Calculated properties

With MACE-MPA-0 (machine-learned potential), we obtain for Ge<sub>5</sub>C (P3m1) a volume per atom of 19.3 A^3/atom.
With r²SCAN, we obtain for BeAl<sub>2</sub>P<sub>2</sub>S (P-6m2) a volume per atom of 18.6 A^3/atom.
With PET-OMat-S (machine-learned potential), we obtain for Cd<sub>2</sub>SnGeO<sub>6</sub> (R3) a volume per atom of 11.9 A^3/atom.
With GGA-PBEsol, we obtain for Nb<sub>3</sub>ZrO<sub>8</sub> (I-42m) ((110)-plane biaxial strain: +0.75%) (remark: doubtful: the cells may differ in a second way, such as a distortion that only some of them made, so their differences needn't come from the stated change) a volume per atom of 10.5 A^3/atom.